Simulation summary

crystal, space group, case, experimental value, theory, heat of formation [eV atom⁻¹]
intermetallic La8Rh5Cu, I-4, -, -, r²SCAN, -0.6
intermetallic Tb2Ag2Zn15, R-3m, -, -, r²SCAN, -0.3
Be15RuO16 (beryllium ruthenium oxide), Cm, -, -, r²SCAN, -2.7
Tl2Hg5Te8, I-4m2, -, -, r2SCAN+rVV10, -0.2
Ca3Pd7Si4 (calcium palladium silicide), C2/m, -, -, r²SCAN, -0.8
Cu8Ga7SiO16, C2/m, -, -, r2SCANh, -1.5
Ag16ZnB15Se32, I-4, -, -, r2SCANh, -0.2
rock-salt CaO, Fm-3m, no spin, "CaO (cubic, Fm-3m): formation enthalpy = -634.9 kJ/mol (298 K)", r2SCAN+U+rVV10, -3.3
Cu2Al2TeS3, C2, -, -, HSE06, -0.8
intermetallic ScRh4Cd3, I4/mmm, -, -, r²SCAN, -0.4
Sr2Al2O5, Ima2, -, -, r2SCAN+rVV10, -3.3
barium disulfide (BaS2), C2/c, -, -, r2SCAN+rVV10, -1.7